A surface W atom (bonded to H and 10 W, and to C and Pt of the adsorbate; 0.1 Å above the adsorbate-free surface's top heavy atom) beside intact adsorbed Pt(MeCp)Me3 on clean W(110) surface (coverage 0.88 per nm²) was studied in r2SCAN+rVV10 (remark: partly dissociated, with a bond stretched by over 18%; at best metastable, as a reacted form is lower), where its W-H bond distance equals 1.99 Å, its d_min(W–W) equals 2.73 Å, its longest W-W bond distance equals 3.28 Å, its length of the W-C bond to the adsorbed species equals 2.45 Å and its length of the W-Pt bond to the adsorbed species equals 2.64 Å.